{"formula": "C-doped InAlP2 (P-4m2, 1.4×10²¹ cm⁻³, 12.5% of Al sites substituted)", "case": "ordered alloy, periodic neutral dopants, undoped r2SCAN lattice parameters, site sym. m, w/o SOC", "xc": "HSE06 on r²SCAN geometries", "remark": "not checked against measurements; another form is close in energy, and other methods may prefer it; the valence band edge is ill-defined", "theoretical mean position of the minority-spin C p level in the band gap with respect to the valence band top [eV]": 1.82, "theoretical minority-spin C p gap-level bottom above the VBM [eV]": 1.77, "theoretical highest energy of the minority-spin C p-like gap state above the top of the valence band [eV]": 1.83, "occupation of the minority-spin C p level in the band gap [%]": 0.0, "C weight of the minority-spin C p gap level [%]": 31}
{"formula": "InAlP2:C (P-4m2, [C] = 6.8×10²⁰ cm⁻³, 6.25% of Al sites)", "case": "ordered alloy, periodic neutral dopants, undoped r2SCAN lattice parameters, site sym. m, w/o SOC", "xc": "LAK on r²SCAN geometries", "remark": "not checked against measurements; another form is close in energy, and other methods may prefer it", "theoretical mean position of the minority-spin C p level in the band gap with respect to the valence band top [eV]": 1.57, "theoretical minority-spin C p gap-level bottom above the VBM [eV]": 1.52, "theoretical highest energy of the minority-spin C p-like gap state above the top of the valence band [eV]": 1.63, "occupation of the minority-spin C p level in the band gap [%]": 0.0, "C weight of the minority-spin C p gap level [%]": 35}